Computed values

gas-phase negative ion formation via e⁻ + CClBr → CCl + Br⁻ | B2GP-PLYP-D3(BJ)//ωB97X-D3(BJ) (remark: not checked against measurements) | reaction threshold energy from thermochemistry at 0 K: -0.70 eV
the gas-phase dissociative electron attachment e⁻ + SiF3(NH2) → SiF3 + NH2⁻ | PBE0-D3(BJ)//ωB97X-D3(BJ) (remark: not checked against measurements) | reaction threshold energy from thermochemistry at 0 K: 4.36 eV
the gas-phase dissociative ionization e⁻ + Pt(CO)2(OH2) → Pt(CO)2⁺ + H2O + 2 e⁻ | r²SCAN-D4//ωB97X-D3(BJ) (remark: not checked against measurements) | reaction threshold energy from thermochemistry at 0 K: 9.54 eV
gas-phase dissociative electron attachment e⁻ + Hf(NMe2)2(NEtMe) → Hf(NMe2)2⁻ + NEtMe | B2GP-PLYP-D3(BJ)//ωB97X-D3(BJ) (remark: not checked against measurements) | reaction threshold energy from thermochemistry at 0 K: 3.83 eV
the gas-phase dissociative ionization e⁻ + MoF2Cl → MoFCl + F⁺ + 2 e⁻ | r²SCAN-D4//ωB97X-D3(BJ) (remark: not checked against measurements) | reaction threshold energy from thermochemistry at 0 K: 22.91 eV
the gas-phase dissociative ionization e⁻ + XeF4 → XeF3 + F⁺ + 2 e⁻ | CCSD(T)//ωB97X-D3(BJ) (remark: not checked against measurements) | reaction threshold energy from thermochemistry at 0 K: 19.83 eV
the gas-phase dissociative electron attachment e⁻ + IrF3(OH) → IrF3⁻ + OH | r²SCAN-D4//ωB97X-D3(BJ) (remark: not checked against measurements; a ground state's spin is unsure) | reaction threshold energy from thermochemistry at 0 K: 0.81 eV
formation of the CH2F⁺/Cl⁻ ion pair in electron collisions with free CH2FCl molecules | CCSD(T)//ωB97X-D3(BJ) (remark: not checked against measurements) | reaction threshold energy from thermochemistry at 0 K: 9.04 eV